| crystal | symmetry | case | method | remark | result |
|---|---|---|---|---|---|
| CrSbF6 | R-3, rhombohedral | - | PBEsol0 | - | stiffness matrix element C44 31.25 GPa; largest local magnetic moment (spin contribution) 2.573 μ_B; Poisson's ratio (Voigt–Reuss–Hill average) -0.054; speed of sound (longitudinal, polycrystalline) 3.069 km s⁻¹; shear sound speed (polycrystalline) 2.225 km s⁻¹; elastic Debye temperature θD 286.9 K |
| SbS | P-3m1, trigonal | shear strain of +2.25% between the [11-20] and [0001] directions | PET-OMat-S+D3(BJ) (machine-learned potential) | without LO-TO splitting | highest phonon wavenumber at q = 0 (without LO–TO splitting) 263 1/cm |
| AlGaO3 | P21/m, monoclinic | - | HSE | - | mean atomic volume 10.7 Å^3/atom |
| Al4NiGe | P4/mmm, tetragonal | - | PET-OMat-S (machine-learned potential) | without LO-TO splitting | highest phonon wavenumber at q = 0 (without LO–TO splitting) 344 1/cm |
| BaAuPb3 | I4mm | - | r²SCAN | - | mean atomic volume 31.9 Å^3/atom |
| InZnTi4C2 | P-6m2, hexagonal | - | HSE | - | ΔEf -0.73 eV/atom |
| In2AlCo4Ge | Pmmm, orthorhombic | - | r²SCAN | - | unit-cell parameter a 3.002 Å; cell length b 4.223 Å; c-axis length 8.464 Å; volumetric mass density 8.742 g/cc; mean nearest-neighbor separation 2.538 Å; shortest Co–neighbor distance in the first coordination shell 2.480 Å |
| AgCa4As | P2/m, monoclinic | - | r²SCAN+D3(BJ) | - | N(E) within ~0.2 eV of EF 0.510 states/eV per atom; arithmetic mean of the Voigt and Reuss shear moduli 9.82 GPa; aggregate Young's modulus Y (VRH) 25.91 GPa; Poisson's ratio (Voigt–Reuss–Hill average) 0.320 |
| Fe2CoSn | F-43m | - | revTPSS | - | net magnetization 1.34 Bohr magnetons per atom |
| MoP2 | C2/m | - | DFT-LDA | - | mean atomic volume 14.2 Å^3/atom |
| TaNb2Si2 | P4/mbm | - | HSE | - | calculated energy gap 0.00 eV |
| IrRuYSi2 | I-4m2, tetragonal | - | r²SCAN | - | unit-cell parameter a 4.116 Å; c-axis length 9.711 Å; volumetric mass density 8.851 g/cc; mean nearest-neighbor separation 2.534 Å |
| CaFeO4 | I-4 | on the lattice of CaRuO4 | SevenNet-0 (machine-learned potential) | - | lowest ω_opt(Γ) (< 0 if imaginary) 73.09 1/cm |
| Cd2ZnBeSeTe3 | Amm2, orthorhombic | - | r²SCAN+SOC | - | mean atomic volume 28.6 Å^3/atom |
| Pd2Pt | P-3m1, trigonal | - | HSE12s | without LO-TO splitting | highest phonon wavenumber at q = 0 (without LO–TO splitting) 196 1/cm |
| ZnTi2Si | P4/mmm, tetragonal | - | r²SCAN+SOC | - | mean atomic volume 14.7 Å^3/atom |
| In3AlSb2As2 | C2 | - | GGA-PBEsol | without LO-TO splitting | highest phonon wavenumber at q = 0 (without LO–TO splitting) 330 1/cm |
| ordered HgSn0.5Si0.5Sb2 | I-4, tetragonal | - | SevenNet-0 (machine-learned potential) | - | incompressibility 39 GPa |
| ordered HgS0.5Se0.25Te0.25 | I-4, tetragonal | - | optB88-vdW | - | ΔEf -0.13 eV/atom |
| In3Al2P2As3 | R3m | - | r²SCAN | - | lowest ω_opt(Γ) (< 0 if imaginary) 37.26 1/cm |
| Co2LaSiAs | I4mm, tetragonal | - | r²SCAN+rVV10 | - | N(E) within ~0.2 eV of EF 0.501 states/eV per atom; spin polarization near EF -3.95 %; largest local magnetic moment (spin contribution) 0.914 μ_B |
| Mg2OS | Pmmn, orthorhombic | (001)-plane biaxial strain: -0.8% | PBEsol on HSE06 bands with spin–orbit coupling | - | directionally averaged electron mobility at 300 K 69.45 cm²/Vs; average electron mobility in the strained plane at 300 K 80.25 cm²/Vs; μn (300 K, normal to strain plane) 47.86 cm²/Vs |
| AlZnIr2 | P4/mmm, tetragonal | - | GGA-PBEsol | - | N(E) within ~0.2 eV of EF 0.221 states/eV per atom; arithmetic mean of the Voigt and Reuss shear moduli 119.9 GPa; aggregate Young's modulus Y (VRH) 308.9 GPa; stiffness matrix element C11 381.5 GPa; stiffness matrix element C12 175.4 GPa; stiffness matrix element C13 177.6 GPa |
| Rb3NbO4 | Imm2 | - | r²SCAN | - | volumetric mass density 3.616 g/cc; mean nearest-neighbor separation 2.152 Å; unit-cell parameter a 6.419 Å; cell length b 8.745 Å; c-axis length 6.762 Å; average distance from the Rb site to its first coordination shell 2.816 Å |